First-principles data

- HfSTe, vanadium on the hafnium site in a sheet, +2% in-plane biaxial strain, 14.3% V doping: HSEsol (remark: doubtful: the k-mesh, or the interpolation on it, may be too coarse) electron affinity (EA) 5.12 eV